BaMg2CdGa (space group I4mm, #107)
functional: HSE06
calculated band gap: 0.00 eV

V2PtS2Se4 (space group P3m1, #156)
functional: r2SCAN+rVV10
lowest optical phonon at the zone centre (negative if imaginary): -78.66 cm⁻¹

Cu2InGaSe4 (space group I-42m)
functional: r2SCAN+SOC
formation energy: -0.56 eV per atom

W5Ag (space group Cmmm, #65), (001) plane strained biaxially by -1%
functional: BEEF-vdW
volume: 16.3 Å³ per atom

CoSn4 (space group Ccce)
functional: PBEsol
remark: without LO-TO splitting
highest zone-center phonon: 201 cm⁻¹

Cd4MgSe4Te (space group Imm2, #44)
functional: r2SCAN
formation energy: -0.83 eV per atom

ordered GaAs0.2Sb0.8 (space group Imm2, #44)
functional: PBEsol
lowest optical phonon at the zone centre (negative if imaginary): 47.65 cm⁻¹
mean lattice thermal conductivity at 300 K: 16.77 W/(m K)
mean lattice thermal conductivity at 300 K with a single isotope of each element: 17.01 W/(m K)

Sc2S3 (discandium trisulfide) (space group C2/m, #12)
functional: GAM
volume: 21.9 Å³ per atom

AgAlSiTe3Se (space group P1, #1)
functional: r2SCAN
static dielectric constant: 9.9

Sb3GaSe2S2Te2 (space group Cm, #8)
functional: r2SCAN+D3(BJ)
calculated smallest direct gap: 0.783 eV

Mn4CP (space group I422, #97)
functional: PBEsol+SOC
remark: doubtful: the result may owe much to the strain of another method's geometry
magnetic moment: 1.36 μB per atom

CaGa2Al2 (space group P4/nmm, #129)
functional: HSE06
calculated band gap: 0.00 eV

MgAg2SnS4 (space group I-42m, #121)
functional: PBEsol
volume: 23.2 Å³ per atom

cubic boron monophosphide
functional: AFQMC
bulk modulus: 170 GPa
expt.: bulk modulus = 169 GPa

GaAl3N3P (space group Amm2, #38), pressurized to 6 GPa
functional: PBEsol
remark: without LO-TO splitting
highest zone-center phonon: 635 cm⁻¹

In3Cr2NiO6 (space group C2/m)
functional: PBEsol
remark: not the ground state
energy of mixing from InCrO2 and InNiO2 in the R-3m structure: -4.632 meV/atom
Poisson's ratio (Hill average): 0.322
longitudinal speed of sound in a polycrystal: 5.802 km/s
transverse speed of sound in a polycrystal: 2.971 km/s
elastic Debye temperature: 429.0 K